We ran rev-vdW-DF2 on As$_8$Te$_3$ (No. 166) ((0001)-plane biaxial strain: -3%) and found that its average volume per atom is 24 Å^3/atom.
We ran PET-MAD-S 1.6 (machine-learned potential) on PtBa$_4$ (No. 221) ((001)-plane biaxial strain: -0.75%) and found that its strain-induced change in total energy is 0.730 meV atom⁻¹ and its mean in-plane stress (negative in compression) is -0.302 GPa.
When SnHgPb$_3$S$_5$ (No. 160) is calculated with MACE-MPA-0 (machine-learned potential), the average volume per atom is 25 Å^3/atom.
When Al$_2$Cu$_2$PtRu (No. 42) is calculated with GGA-PBEsol, the average volume per atom is 14 Å^3/atom.
We ran GGA-PBEsol on Cu4NiSi2S7 (C2) and found that its density of states within about 0.4 eV of the Fermi energy is 0.454 states/eV per atom, its spin polarization near E$_F$ is -17.54 % and its largest local magnetic moment (spin contribution) is 0.688 Bohr magnetons.
When Cd$_3$MgSSe$_3$ (No. 156) ((0001)-plane biaxial strain: -3%) is calculated with r2SCANh, the theoretical direct gap E$_g$,dir is 1.990 eV.
Measurements on unstrained ZnAg2SiS4 (Pc) find an optical gap of 3.28 eV. We ran r²SCAN on wurtzite-kesterite ZnAg$_2$SiS$_4$ (+1.5% [001] uniaxial strain) and found that its theoretical energy gap is 2.2 eV.
When ZnSe (zincblende) is measured, the electron mass is 0.17 m_e (density-of-states). We ran r2SCAN+D3(BJ) on zinc monoselenide (No. 166) and found that its electron band mass is 0.22 m_0.
When Al$_3$Co$_2$Mo (No. 123) is calculated with r²SCAN, the compression modulus is 190 GPa.
We ran vdW-DF2 on MoK$_2$F$_6$ (No. 164) and found that its magnetization M is 0.2 μB per atom.
When HfTiZr4In4 (P4/m) is calculated with GGA-PBEsol (remark: without LO-TO splitting), the highest phonon wavenumber at q = 0 (without LO–TO splitting) is 240 cm^-1.
We ran HSE on silver tetracyanoborate (No. 215) ((001)-plane biaxial strain: -1.6%) and found that its energy at which optical absorption first reaches 10 per micrometre is 6.102 eV, its reflectance at 589 nm is 4.676 %, its refractive index n (λ = 589 nm) is 1.552, its optical constant k at λ = 589 nm is 0.000, its refractive index n (λ = 193 nm) is 1.898 and its optical constant k at λ = 193 nm is 0.464.
We ran GGA-PBEsol on LiSeAsS (No. 8) ((100)-plane biaxial strain: +1%) and found that its energy at which optical absorption first reaches 10 per micrometre is 0.621 eV, its reflectance at 589 nm is 50.94 %, its refractive index n (λ = 589 nm) is 2.523, its optical constant k at λ = 589 nm is 2.856, its refractive index n (λ = 193 nm) is 2.064 and its optical constant k at λ = 193 nm is 1.782.
When Pt$_5$Mn$_4$ (No. 139) is calculated with HSE03 (remark: not the ground state), the density of states within about 0.2 eV of the Fermi energy is 0.283 states/eV per atom, the spin polarization near E$_F$ is -8.74 % and the largest local magnetic moment (spin contribution) is 4.287 Bohr magnetons.
When cubic silver tantalate (in the KTaO$_3$ lattice) is calculated with r²SCAN, the electron band mass is 0.36 m_0.
When Ca3Sc3Si2TaO14 (P321) is calculated with r²SCAN (remark: doubtful), the hole conductivity effective mass (directional harmonic mean) is 3.978 m_0.